Computed values

Ni2Si (space group Pnma), randomly distributed substitutional Ni on Si sites, 3.1 per 100 lattice sites, or 9% of the Si sites
functional: PBEsol
root-mean-square displacement of the atoms from their lattice sites: 0.09 Å
largest principal strain against the perfect crystal at equal volume (in any cell, uncertain by up to 2 points): 0.8 %

IrAl (space group Pm-3m), randomly distributed Al vacancies, 6.1 per 100 lattice sites, or 12% of the Al sites
functional: PBEsol
root-mean-square displacement of the atoms from their lattice sites: 0.06 Å
largest principal strain against the perfect crystal at equal volume (in any cell, uncertain by up to 2 points): 0.2 %

TaN (space group Fm-3m), randomly distributed substitutional Al on Ta sites, 12.0 per 100 lattice sites, or 24% of the Ta sites
functional: PBEsol
remark: the perfect host distorts too; part may come from the host's own distortion
root-mean-square displacement of the atoms from their lattice sites: 0.16 Å
largest principal strain against the perfect crystal at equal volume (in any cell, uncertain by up to 2 points): 1.1 %

Al3Ni (space group Pnma), randomly distributed substitutional Al on Ni sites, 6.2 per 100 lattice sites, or 25% of the Ni sites
functional: PBEsol
remark: many defects may have changed form on relaxing; a cell changed shape, which a film might not allow
root-mean-square displacement of the atoms from their lattice sites: 0.21 Å
largest principal strain against the perfect crystal at equal volume (in any cell, uncertain by up to 2 points): 3.4 %

Ir (space group Fm-3m), randomly placed interstitial H atoms, 2.9 per 100 lattice sites
functional: PBEsol
root-mean-square displacement of the atoms from their lattice sites: 0.02 Å
largest principal strain against the perfect crystal at equal volume (in any cell, uncertain by up to 2 points): 0.1 %
mean number of Ir neighbors of an interstitial: 6

TiSi2 (space group Fddd), random distribution of interstitial oxygen, 2.9 per 100 lattice sites
functional: PBEsol
remark: the interstitials may not be on their most stable site
root-mean-square displacement of the atoms from their lattice sites: 0.13 Å
largest principal strain against the perfect crystal at equal volume (in any cell, uncertain by up to 2 points): 0.5 %
mean number of Si neighbors of an interstitial: 2

TiN (space group Fm-3m), randomly distributed substitutional Cl on N sites, 2.9 per 100 lattice sites, or 6% of the N sites
functional: PBEsol
root-mean-square displacement of the atoms from their lattice sites: 0.12 Å
largest principal strain against the perfect crystal at equal volume (in any cell, uncertain by up to 2 points): 0.2 %

PdAl (space group P213), randomly distributed Pd vacancies, 6.2 per 100 lattice sites, or 12% of the Pd sites
functional: PBEsol
root-mean-square displacement of the atoms from their lattice sites: 0.05 Å
largest principal strain against the perfect crystal at equal volume (in any cell, uncertain by up to 2 points): 0.2 %

Pt2Si (space group I4/mmm), randomly placed Pt vacancies, 6.1 per 100 lattice sites, or 9% of the Pt sites
functional: PBEsol
remark: even the perfect host changes shape in PBEsol, so it may not keep this structure
root-mean-square displacement of the atoms from their lattice sites: 0.08 Å
largest principal strain against the perfect crystal at equal volume (in any cell, uncertain by up to 2 points): 0.4 %

CoSi (space group P213), randomly placed C atoms on Si sites, 12.0 per 100 lattice sites, or 24% of the Si sites
functional: PBEsol
remark: many defects may have changed form on relaxing; not fully relaxed
root-mean-square displacement of the atoms from their lattice sites: 0.27 Å
largest principal strain against the perfect crystal at equal volume (in any cell, uncertain by up to 2 points): 1.5 %

HfSi (space group Pnma), site-exchange disorder, long-range order parameter 0.75, where 1 is ordered and 0 random
functional: PBEsol
remark: the lattice partly rebuilt itself on relaxing; a cell changed shape, which a film might not allow
root-mean-square displacement of the atoms from their lattice sites: 0.49 Å
largest principal strain against the perfect crystal at equal volume (in any cell, uncertain by up to 2 points): 3.2 %

PtSi (space group Pnma), randomly distributed Pt vacancies, 6.0 per 100 lattice sites, or 12% of the Pt sites
functional: PBEsol
remark: the perfect host distorts too; part may come from the host's own distortion
root-mean-square displacement of the atoms from their lattice sites: 0.17 Å
largest principal strain against the perfect crystal at equal volume (in any cell, uncertain by up to 2 points): 2.6 %